Simulation summary

| formula | space group | theory | shear modulus of elasticity [GPa] | modulus of elasticity [GPa] | Poisson's coefficient ν | mass per unit volume [g cm⁻³] | K [GPa] | universal anisotropy index A^U |
|---|---|---|---|---|---|---|---|---|
| Zr3Co2Au3 | P-62m | DFT (r2SCAN) | 66.6 | 174 | 0.30 | 11.8 | 147 | 0.05 |
| Fe3Co4Si | I4/mmm | DFT (r2SCAN) | 121 | 305 | 0.26 | 7.97 | 209 | 0.47 |
| Ca2TaIr3 | No. 194 | DFT (r2SCAN) | 61.2 | 163 | 0.33 | 12.5 | 161 | 0.60 |
| Zr4GaC2P | No. 187 | DFT (r2SCAN) | 104 | 253 | 0.22 | 6.19 | 152 | 0.02 |
| Sr2RuGa2 | C2/m | DFT (r2SCAN) | 20.7 | 52.7 | 0.27 | 5.35 | 36.9 | 0.62 |
| Mn2Co4AlGe | R-3m | DFT (r2SCAN) | 116 | 292 | 0.26 | 8.10 | 204 | 0.80 |
| Ti4SnP2S | No. 187 | DFT (r2SCAN) | 69.6 | 175 | 0.26 | 5.01 | 122 | 0.60 |
| CaPt4Ga6 | P-6m2 | DFT (r2SCAN) | 31.8 | 88.4 | 0.39 | 11 | 136 | 0.55 |
| SrPtN | No. 123 | DFT (r2SCAN) | 50.2 | 129 | 0.29 | 8.64 | 83.0 | 4.2 |
| YMg2Zn9 | No. 166 | DFT (r2SCAN) | 45.3 | 115 | 0.27 | 6.17 | 82.8 | 0.62 |
| CaY2Ir2 | No. 127 | DFT (r2SCAN) | 29.2 | 79.4 | 0.36 | 8.79 | 93.4 | 0.55 |
| Hf2NbZn6 | No. 191 | DFT (r2SCAN) | 83.1 | 206 | 0.24 | 9.68 | 130 | 0.20 |
| NiGeP3 | No. 9 | DFT (r2SCAN) | 66.2 | 166 | 0.25 | 4.66 | 111 | 0.13 |
| ordered ZrIn0.5Ga0.5 | No. 123 | DFT (r2SCAN) | 55.0 | 141 | 0.28 | 7.51 | 106 | 0.99 |
| Ca2Co2Rh3B4 | No. 69 | DFT (r2SCAN) | 97.6 | 246 | 0.26 | 6.59 | 170 | 0.13 |
| Y3Mg3RhAu2 | No. 189 | DFT (r2SCAN) | 19.9 | 55.0 | 0.38 | 6.99 | 78.0 | 0.66 |